{"compound": "silicon carbide", "system": "two-dimensional crystal", "method": "HSE", "calculated band gap [eV]": 3.3}
{"compound": "orthorhombic Ag6ZnSn", "space_group": "Pmm2, No. 25", "system": "neutral Ag_{Sn} defect, relative to the pure elements, supercell of 32 atoms", "method": "GGA-PBEsol", "formation energy [eV]": 0.1}
{"compound": "trigonal YAl2N3", "space_group": "P-3m1, No. 164", "system": "Zr_{Al} defect, substitution level 1/8", "method": "GGA-PBE", "lattice constant a [Å]": 3.123, "lattice constant c [Å]": 7.700, "mean distance from the doped site to its 6 nearest neighbours [Å]": 2.212, "change in volume per atom [%]": 3.094}
{"compound": "ilmenite-type lithium niobate", "space_group": "R-3, No. 148", "method": "HSE06@PBE", "calculated smallest direct gap [eV]": 5.910, "lab value": "LiNbO3 (R3c): smallest direct gap 3.8 eV (single crystal, optical absorption)"}